Simulation summary

Formula	Case	Theory	Remark	Result
In2O3 (amorphous)	In atom (bonded to 5 O; 3.54 Å from the defect) at interstitial H (charge -1; as a hydroxyl; nearest metals In at 2.6 Å, In at 2.7 Å, In at 2.7 Å, In at 3.2 Å and In at 3.2 Å)	LAK on r2SCAN geometries	such values missed their lab check, which had only other elements; a learned potential made the glass; it may ionize in a larger cell; metals trap two of the electrons, and in HSE06 such forms are almost never as stable as charge +1; includes a lasting rearrangement of the glass	¹¹⁵In quadrupole coupling C_Q (eQV_zz/h) 302 MHz
amorphous InGaZnO4 of low density (5.24 g/cm³)	In atom (bonded to 6 O; 2.78 Å from the defect) at interstitial H (charge +1; as a hydroxyl; nearest metals Zn at 2.5 Å, Zn at 2.5 Å, In at 2.8 Å, In at 2.8 Å and Ga at 2.9 Å)	HSE06 on r2SCAN geometries	such values missed their lab check, which had only other elements; a learned potential made the glass; includes a lasting rearrangement of the glass	¹¹⁵In quadrupole coupling C_Q (eQV_zz/h) -319 MHz
amorphous In-Ga-O with In:Ga = 3:1	In atom (bonded to 5 O; to 6 O without the defect; 2.49 Å from the defect) at an O vacancy (charge +2; the missing O was bonded to 4 In; nearest metals In at 2.3 Å, In at 2.3 Å, In at 2.5 Å, In at 3.0 Å and In at 3.2 Å)	DFT-r2SCAN	such values missed their lab check, which had only other elements; a learned potential made the glass; includes a lasting rearrangement of the glass	¹¹⁵In quadrupole coupling C_Q (eQV_zz/h) 135 MHz; EFG asymmetry parameter η 0.66
amorphous multicomponent oxide with In, Ga and Zn cations in a mole ratio of 2:1:1	In atom (with a share of the trapped electrons; neighbours O at 2.17 and 2.23 Å; nearest metal Ga at 3.01 Å; 3.64 Å from the defect) at an O vacancy holding one H (charge -1; as H on metal; the missing O was bonded to 1 In and 2 Ga; nearest metals Ga at 1.8 Å, In at 2.1 Å, Ga at 2.7 Å, In at 3.2 Å and Zn at 3.3 Å)	DFT-r2SCAN	such values missed their lab check, which had only other elements; a learned potential made the glass; it may ionize in a larger cell; metals trap two of the electrons, and in HSE06 such forms are almost never as stable as charge +1; includes a lasting rearrangement of the glass	¹¹⁵In quadrupole coupling C_Q (eQV_zz/h) 292 MHz; EFG asymmetry parameter η 0.83
amorphous multicomponent oxide with In, Ga and Zn cations in a mole ratio of 4:1:1	In atom (bonded to 6 O; 3.95 Å from the defect) at interstitial H (charge -1; as H on metal; nearest metals In at 1.8 Å, Zn at 2.1 Å, In at 2.6 Å, Zn at 2.8 Å and In at 3.0 Å)	DFT-r2SCAN	such values missed their lab check, which had only other elements; a learned potential made the glass; usually not the lowest form at this charge	¹¹⁵In quadrupole coupling C_Q (eQV_zz/h) 156 MHz; EFG asymmetry parameter η 0.68
amorphous In-Ga-Zn oxide (In:Ga:Zn = 1:2:1)	In atom (with a share of the trapped electrons; neighbours O at 2.12, 2.15, 2.19 and 2.29 Å; nearest metal Ga at 2.53 Å; 1.76 Å from the defect) at an O vacancy holding one H (charge -1; as H on metal; the missing O was bonded to 1 In, 2 Ga and 1 Zn; nearest metals Ga at 1.6 Å, In at 1.8 Å, Ga at 2.1 Å, Zn at 2.6 Å and Zn at 3.6 Å)	DFT-r2SCAN	such values missed their lab check, which had only other elements; a learned potential made the glass; metals trap two of the electrons, and in HSE06 such forms are almost never as stable as charge +1	¹¹⁵In quadrupole coupling C_Q (eQV_zz/h) -258 MHz; EFG asymmetry parameter η 0.79
amorphous In-Ga-Zn oxide (In:Ga:Zn = 4:2:3)	In atom (bonded to 5 O; 2.62 Å from the defect) at an O vacancy holding two H (charge +2; as one H on metal and a hydroxyl; the missing O was bonded to 3 In; nearest metals In at 2.1 Å, In at 2.5 Å, Zn at 2.8 Å, In at 2.9 Å and Zn at 3.4 Å)	DFT-r2SCAN	such values missed their lab check, which had only other elements; a learned potential made the glass	¹¹⁵In quadrupole coupling C_Q (eQV_zz/h) 238 MHz; EFG asymmetry parameter η 0.85
amorphous In-Ga-Zn oxide (In:Ga:Zn = 5:1:3)	In atom (with a share of the trapped electrons; neighbours O at 2.12, 2.27, 2.29, 2.34 and 2.36 Å; nearest metal Zn at 2.84 Å; 2.01 Å from the defect) at an O vacancy (charge 0; the missing O was bonded to 3 In; nearest metals In at 2.0 Å, Zn at 2.2 Å, In at 2.4 Å, In at 2.5 Å and In at 2.9 Å)	HSE06 on r2SCAN geometries	such values missed their lab check, which had only other elements; a learned potential made the glass; the structure isn't a minimum in HSE06; it may ionize in a larger cell	¹¹⁵In quadrupole coupling C_Q (eQV_zz/h) -189 MHz; EFG asymmetry parameter η 0.74
amorphous multicomponent oxide with In, Ga and Zn cations in a mole ratio of 10:1:1	In atom (neighbours O at 2.08, 2.13, 2.13 and 2.27 Å; H at 1.84 Å; nearest metal In at 3.31 Å; 1.84 Å from the defect) at an O vacancy holding one H (charge +1; as H on metal; the missing O was bonded to 4 In; nearest metals In at 2.1 Å, In at 2.2 Å, In at 2.3 Å, In at 2.6 Å and In at 3.5 Å)	HSE06 on r2SCAN geometries	such values missed their lab check, which had only other elements; a learned potential made the glass	¹¹⁵In quadrupole coupling C_Q (eQV_zz/h) 75 MHz; EFG asymmetry parameter η 0.50
amorphous In-Ga-Zn oxide (In:Ga:Zn = 5:1:6)	In atom (bonded to 5 O and 1 H; to 5 O without the defect; 2.13 Å from the defect) at an O vacancy holding two H (charge 0; as two H on metals; the missing O was bonded to 1 In, 1 Ga and 1 Zn; nearest metals Zn at 1.9 Å, Ga at 1.9 Å, In at 2.3 Å, Zn at 3.4 Å and Zn at 3.5 Å)	HSE06 on r2SCAN geometries	such values missed their lab check, which had only other elements; a learned potential made the glass	¹¹⁵In quadrupole coupling C_Q (eQV_zz/h) -184 MHz
amorphous In-Zn oxide (In:Zn = 5:1)	In atom (bonded to 6 O; 2.55 Å from the defect) at interstitial H (charge -1; as a hydroxyl; nearest metals Zn at 2.1 Å, In at 2.5 Å, In at 2.5 Å, In at 2.6 Å and In at 3.2 Å)	DFT-r2SCAN	such values missed their lab check, which had only other elements; a learned potential made the glass; it may ionize in a larger cell; metals trap two of the electrons, and in HSE06 such forms are almost never as stable as charge +1	¹¹⁵In quadrupole coupling C_Q (eQV_zz/h) 317 MHz; EFG asymmetry parameter η 0.34
amorphous multicomponent oxide with In, Ga and Zn cations in a mole ratio of 3:1:1	In atom (bonded to 5 O; to 6 O without the defect; 2.63 Å from the defect) at an O vacancy (charge 0; the missing O was bonded to 3 In; nearest metals In at 1.7 Å, In at 2.0 Å, In at 2.6 Å, Zn at 3.3 Å and In at 3.6 Å)	HSE06 on r2SCAN geometries	such values missed their lab check, which had only other elements; a learned potential made the glass	¹¹⁵In quadrupole coupling C_Q (eQV_zz/h) 330 MHz